DFT results

Compound	Symmetry	Theory	Result
La2W2O9	P-1, no. 2	r²SCAN	ρ 7.47 g/cm³; energy above the lowest-energy combination of other phases -24 meV/atom; cohesive energy (E_coh) 6.83 eV atom⁻¹
RbMnHfF7	Cmcm	r²SCAN+U	ρ 4.98 g/cm³; energy above the lowest-energy combination of other phases -14 meV/atom